Computed values

[HSE06] YScInN3 [Imm2], (010) surface, 7.1 Å film: VBM depth below vacuum = 4.39 eV
[PBE+D2] Li₄NH (lithium nitride hydride) [I4₁/a, tetragonal], (110) surface plane, t_film = 5.1 Å: VBM depth below vacuum = 3.30 eV
[PBEsol] β-lithium metagallate (010) surface, t_film = 9.6 Å: VBM depth below vacuum = 6.54 eV
[PBE] Al₅PAs₃Sb (112̄0) surface [R3m, rhombohedral], t_film = 8.1 Å: VBM depth below vacuum = 5.23 eV
[HSE06@PBE] PdNa₂C₂ (112̄0) surface [P3̄m1, trigonal], t_film = 4.5 Å: VBM depth below vacuum = 3.87 eV
[PBEsol] Pb₂RbAsBr₂ (112̄0) surface [P6̄m2, hexagonal], t_film = 4.3 Å: VBM depth below vacuum = 4.38 eV
[PBEsol] 3C-carborundum (110) surface, d_slab = 9.2 Å, hydrogen termination: VBM depth below vacuum = 5.09 eV
[PBEsol] Al₂ScN₃ (0001) surface [P3̄m1, trigonal], t_film = 12.7 Å: VBM depth below vacuum = 4.14 eV
[PBEsol] Al2O3 [R-3], (11-20) surface, 7.2 Å film: VBM depth below vacuum = 7.28 eV
[vdW-DF-cx] AlLiPI (112̄0) surface [R3m, rhombohedral], t_film = 4.2 Å (remark: doubtful: the cells may differ in a second way, such as a distortion that only some of them made, so their differences needn't come from the stated change): VBM depth below vacuum = 5.33 eV
[PBEsol] AlCl₃ (aluminum trichloride), substitutional Se on the Cl site in a sheet, with 16.7% selenium and +1% equibiaxial strain in the sheet plane (remark: doubtful): VBM depth below vacuum = 6.83 eV
[PBEsol] β-TaNO (001) surface, t_film = 5.1 Å: VBM depth below vacuum = 6.93 eV